Calculated properties

formula  symmetry  theory  energy of formation [eV per atom]
Hf₄GeC₂P  P6̄m2  r2SCAN  -1.09
TiMoNiAl  F4̄3m  LDA  -0.24
Cu₂O₃  Fdd2  r2SCAN  -0.55
LaY₄Au  P4/mmm  PBEsol  -0.26
Ba₆S₅Te  C2/m  PBEsol  -2.07
NbRu2Cu  Fm-3m  PET-MAD-S 1.6 (machine-learned potential)  -0.12
MgYNS  P4/mmm  LAK  -1.56
FeCo4  I4/m  PBEsol  0.03
PbBi₂HfO₆  R3  r2SCAN  -1.93
Y2IrSi2  P4/mbm  r2SCAN-L  -0.95
V₂CGa  R3̄m  SevenNet-0 (machine-learned potential)  -0.55
In2PAs  Pmn21  PBEsol  -0.20